DFT results

ordered Sn₀.₁₂₅Si₀.₈₇₅ (space group R3, rhombohedral), +4.5% biaxial strain in the (0001) plane, other dimensions held
functional: GFN1-xTB (tight binding)
energy relative to the unstrained structure: 41.44 meV atom⁻¹
⟨σ∥⟩ (tension positive): 6.114 GPa

Cd4HgSSe4 (space group R3m), -0.8% biaxial strain in the (0001) plane
functional: Stillinger-Weber (force field)
energy relative to the unstrained structure: 1.237 meV atom⁻¹
⟨σ∥⟩ (tension positive): -0.920 GPa

CrB-type CaSi (space group Cmcm), -1% uniaxial strain along [100]
functional: SevenNet-0 (machine-learned potential)
energy relative to the unstrained structure: 0.509 meV atom⁻¹
applied uniaxial stress (σ > 0 for tension): -0.689 GPa

Al1 Cd1 Ga1 S1 Se3 (space group P1, triclinic), +1% biaxial strain in the (001) plane
functional: SevenNet-0 (machine-learned potential)
energy relative to the unstrained structure: 0.594 meV atom⁻¹
⟨σ∥⟩ (tension positive): 0.362 GPa